{"formula": "(010) ordered Ge0.5Si0.5O2 surface", "sg": "No. 18", "case": "4.7 Å film", "xc": "HSE06@PBE", "ionization potential [eV]": 9.04}